Simulation summary

| formula | space group | functional | calculated smallest valence-to-conduction band gap at the same k-point [eV] |
|---|---|---|---|
| ordered CdSe0.5Te0.5 | R3m, No. 160 | HSE06@PBE | 0.927 |